r²SCAN predicts that silver at the coincidence-lattice interface of rhodium (111) with the titanium-terminated (111) face of TiN (ground-state solute site, one solute per 1.00 nm² of interface, lattice-matched at 16:13 surface cells with a 13.9° twist, TiN strained by -0.4% and -0.4%) (remark: an idealized interface, with no sites tried inside the TiN) has a smallest Ag-Rh spacing around the Ag solute of 2.71 angstrom, a QTAIM charge of the Ag solute of 0.05 e, an on-site moment of the Ag solute by Hirshfeld population analysis of 0.00 Bohr magnetons and a Voronoi atomic volume of segregated Ag of 14.8 Å³.